First-principles data

When the (100) surface plane of Ba3Ge4 (Immm) (d_slab = 8.5 Å) is calculated with r2SCAN, the calculated band gap is 0.00 eV.
When Fr2KFeF6 (Fm-3m) is calculated with MS1, the largest spin moment on one atom is 4.273 μB.
When V2Fe4Ni5Pt (I4mm) is calculated with r2SCAN (remark: doubtful: it includes the strain energy of another functional's geometry), the formation energy is -0.17 eV/atom.
When Ir4Al (I4/m) is calculated with SevenNet-l3i5 (machine-learned potential), the shear modulus (Hill average) is 103.1 GPa, the Young's modulus (Hill average) is 279.5 GPa, the elastic constant C11 is 417.2 GPa, the elastic constant C12 is 267.7 GPa, the elastic constant C13 is 281.9 GPa and the elastic constant C33 is 401.3 GPa.
When BeIn2SiN4 (I-42m) is calculated with PBEsol, the volume is 11.6 Å³/atom.
We ran PBEsol on FePt2 (I41/amd) and found that its density of states within about 0.4 eV of the Fermi level is 0.861 states/eV per atom, its spin polarisation near the Fermi level is -27.52 % and its largest spin moment on one atom is 3.033 μB.
We ran PBEsol on a substitutional cadmium impurity at the silver site in Pd6AgSb (P4/mmm) (1/4 substitution) and found that its substitution energy is -0.95 eV.
When a neutral sulfur-site vacancy in CrNi3S4 (P-43m) (calculated in a cell of 32 atoms) is calculated with PBEsol, the density of states within about 0.4 eV of the Fermi level is 0.732 states/eV per atom, the spin polarisation near the Fermi level is -0.07 %, the net spin moment of the cell is 1.734 μB and the largest spin moment on one atom is 1.190 μB.
We ran HSE12s on Hf2CuZn6 (P-3m1) and found that its density of states within about 0.2 eV of the Fermi level is 0.497 states/eV per atom.
We ran HSE06 on Ti2Cu3Si (P63/mmc) and found that its density of states within about 0.4 eV of the Fermi level is 0.359 states/eV per atom, its spin polarisation near the Fermi level is 4.67 % and its largest spin moment on one atom is 1.186 μB.
We ran r2SCAN on the (110) surface plane of Au2AgAl (P4/mmm) (d_slab = 4.4 Å) and found that its surface energy is 0.98 J/m2.
When a substitutional tantalum impurity at the tin site (5-fold site) in ZrSnS2Se2 (Cm) (1/4 substitution) is calculated with PET-OMat-S (machine-learned potential), the substitution energy is -1.88 eV.
When Zn3Se2S (I-4m2) is calculated with Stillinger-Weber (force field), the volume is 21.9 Å³/atom.
We ran HISS on a neutral barium-site vacancy in BaZrGeO5 (C2/c) (calculated in a cell of 32 atoms) and found that its calculated widest gap near the Fermi level is 3.422 eV, its calculated gap between filled and empty levels is 2.697 eV, its net spin moment of the cell is 2 μB and its largest spin moment on one atom is 0.526 μB.
When the (100) surface plane of In3GaAlSb5 (Imm2) (d_slab = 9.0 Å) is calculated with HSE06, the calculated band gap is 1.14 eV.
When Te substituting for Se (site 1 of 3) in monoclinic As2Se3 (P21/c) (1 in 24) is calculated with HSE06+D3(BJ), the calculated widest gap near the Fermi level is 1.526 eV and the calculated gap between filled and empty levels is 1.526 eV. In experiments on undoped As2Se3 (P21/c), the band gap is 2.1 eV (crystalline).